DFT results

Bi3Sb2Se (No. 71) by HSE06 hybrid DFT => lowest ω_opt(Γ) (< 0 if imaginary) -88.02 cm-1
LiHg2TlS4 (No. 121) by SevenNet-0+D3(BJ) (machine-learned potential) => lowest ω_opt(Γ) (< 0 if imaginary) 23.29 cm-1
Co5Al4Sn (No. 123) by PET-OMat-S (machine-learned potential) => lowest ω_opt(Γ) (< 0 if imaginary) 73.28 cm-1
Nb5W4Ta (No. 123) by SevenNet-l3i5 (machine-learned potential) => lowest ω_opt(Γ) (< 0 if imaginary) 37.16 cm-1
Ga4AlInN6 (Cmmm), -1.6% uniaxial strain along [001] by GFN1-xTB (tight binding) => lowest ω_opt(Γ) (< 0 if imaginary) -33.63 cm-1
HfPd2In (P4/mmm), +1.5% uniaxial strain along [100], other dimensions held by PET-OMat-S (machine-learned potential) => lowest ω_opt(Γ) (< 0 if imaginary) 74.29 cm-1
Mg3IrAu2 (P4/mmm) by DFT (PBEsol) => lowest ω_opt(Γ) (< 0 if imaginary) 60.58 cm-1
KLuTe4 (No. 125) by DFT (PBEsol) => lowest ω_opt(Γ) (< 0 if imaginary) 32.59 cm-1